First-principles data

AlN5Ti4 (P3m1), wavelength: 800, thickness: 10 by r²SCAN, from the optical spectrum → intraband plasma frequency 3.97 eV
AgCuZnAlS4 (I-4), wavelength: 1064, thickness: 10 by r²SCAN+rVV10, from the optical spectrum → intraband plasma frequency 1.58 eV
Nb3O8Zr (P-4m2) by r²SCAN, from the optical spectrum → intraband plasma frequency 4.02 eV
Ba3LaZr2Ti2N8 (C2/m) by r²SCAN+rVV10, from the optical spectrum → intraband plasma frequency 2.38 eV
F2Mo3O7 (Ama2) by r²SCAN, from the optical spectrum → intraband plasma frequency 3.58 eV
spinel MnO4Ti2 by r²SCAN, from the optical spectrum → intraband plasma frequency 1.48 eV
Cu2Li3MgSi2 (P-4m2) by r²SCAN, from the optical spectrum → intraband plasma frequency 5.35 eV
Na2LiAu2Sn2 (P-4m2) by r²SCAN, from the optical spectrum → intraband plasma frequency 5.58 eV
CuFS (P-1) by r²SCAN, from the optical spectrum → intraband plasma frequency 1.88 eV
CuS2Zn (I-42d) by r²SCAN, from the optical spectrum → intraband plasma frequency 3.60 eV
Ir2Ni2Rh (Cmcm) by r²SCAN, from the optical spectrum → intraband plasma frequency 4.08 eV
LiN5Zr4 (I4/m) by r²SCAN, from the optical spectrum → intraband plasma frequency 5.01 eV
Al2C2Tb (P-3m1) by r²SCAN, from the optical spectrum → intraband plasma frequency 4.95 eV
Co3GeSi5 (P-3m1) by r²SCAN, from the optical spectrum → intraband plasma frequency 5.92 eV
AlI3La2 (P-3m1), wavelength: 555, thickness: 200 by r²SCAN, from the optical spectrum → intraband plasma frequency 2.43 eV
Al6PdPt2 (P-3m1) by r²SCAN, from the optical spectrum → intraband plasma frequency 7.56 eV